At the r2SCAN meta-GGA level, cubic LaO<sub>6</sub>OsRa<sub>2</sub> (space group Fm-3m, cubic) (+1% biaxial strain in the (001) plane) shows a volume of 17 Å³ per atom.
According to PET-OMat-S (machine-learned potential), Zr4RhMn (space group I422) has a volume of 20 Å³ per atom.
According to rev-vdW-DF2, trigonal Pt<sub>2</sub>Se<sub>3</sub>Te<sub>3</sub>Zr (space group P31m, trigonal) has a volume of 27 Å³ per atom.
At the r2SCAN meta-GGA level, monoclinic BrI<sub>2</sub>Pt (space group C2/c, monoclinic) shows a volume of 33 Å³ per atom.